Compound & Case & Theory & Nearest W neighbour distance from the Mo solute [Å] & Atoms-in-molecules (AIM) charge of the Mo solute atom [e] & V_Vor(Mo solute) [Å³] \\
\hline
Mo in bcc W at the Σ = 3 symmetric tilt boundary, GB plane (111), rotation axis [1-10] & optimal segregation site, A = 0.70 nm² per solute atom & r²SCAN & 2.69 & 0.17 & 17.4 \\